Within r²SCAN+rVV10, Ho₃TlS (holmium thallium sulfide) (No. 62) is found to have a density of 9.68 g/cm³, an energy above competing phases of 6 meV/atom and a states at Fermi level of 0.48 per eV per atom. Within r²SCAN, Sr3Ga2O6 (Cmc21) is found to have a density of 5.01 g/cm³, an energy above competing phases of 36 meV/atom and a cohesive energy of 5.18 eV/atom. ZnSbO₂Cl (No. 11) was studied in r²SCAN+rVV10, where its density equals 5.24 g/cm³, its energy above competing phases equals 14 meV/atom and its cohesive energy equals 3.79 eV/atom. Within r²SCAN, intermetallic CoNi₂Sn₄ (No. 12) is found to have a density of 8.76 g/cm³, an energy above competing phases of 47 meV/atom, a cohesive energy of 3.94 eV/atom and a states at Fermi level of 0.50 per eV per atom. Within r²SCAN, Y₄Hf₃O₁₂ (yttrium hafnium oxide) (No. 2) is found to have a density of 7.20 g/cm³, an energy above competing phases of -16 meV/atom and a cohesive energy of 7.54 eV/atom. When ZrTe5 (Cmcm) is measured, the density is 6.102 g/cm³ (X-ray lattice constants). ZrTe₅ (zirconium telluride) (No. 63) was studied in r²SCAN+rVV10, where its density equals 5.95 g/cm³, its energy above competing phases equals -19 meV/atom, its cohesive energy equals 3.66 eV/atom and its states at Fermi level equals 0.03 per eV per atom. RaCo₂(PO₄)₂ (No. 147) was studied in r²SCAN+U, where its density equals 4.30 g/cm³ and its energy above competing phases equals 27 meV/atom. Bi3(TeO6)(BO3) (P63) was studied in r²SCAN, where its density equals 7.67 g/cm³, its energy above competing phases equals -25 meV/atom and its cohesive energy equals 4.47 eV/atom. Within r²SCAN+rVV10, Rb₅CuI₄ (rubidium copper iodide) (No. 139) is found to have a density of 3.47 g/cm³, an energy above competing phases of 146 meV/atom and a cohesive energy of 2.63 eV/atom. Within r²SCAN, K₂ZnGeTe₄ (No. 121) is found to have a density of 4.64 g/cm³, an energy above competing phases of -1 meV/atom and a cohesive energy of 2.74 eV/atom. Within r²SCAN+rVV10, intermetallic Sr₂AuBi (No. 225) is found to have a density of 7.80 g/cm³, an energy above competing phases of 39 meV/atom and a cohesive energy of 3.53 eV/atom. Within r²SCAN, ZnGa2GeN4 (I-42m) is found to have a density of 6.10 g/cm³, an energy above competing phases of 6 meV/atom and a cohesive energy of 4.26 eV/atom. SrN₂ (strontium nitride) (No. 139) was studied in LDA, where its density equals 4.52 g/cm³, its energy above competing phases equals 15 meV/atom and its states at Fermi level equals 0.47 per eV per atom. Zr8O3N4 (R-3m) was studied in r²SCAN, where its density equals 7.19 g/cm³, its energy above competing phases equals 103 meV/atom, its cohesive energy equals 7.00 eV/atom and its states at Fermi level equals 0.37 per eV per atom. Within r²SCAN, double perovskite Ba₂MnMoO₆ (No. 225) is found to have a density of 6.32 g/cm³, an energy above competing phases of -17 meV/atom and a cohesive energy of 5.68 eV/atom. Within r²SCAN+rVV10, Sc₃SiTe₂ (No. 71) is found to have a density of 4.89 g/cm³, an energy above competing phases of 21 meV/atom, a cohesive energy of 4.94 eV/atom and a states at Fermi level of 0.40 per eV per atom.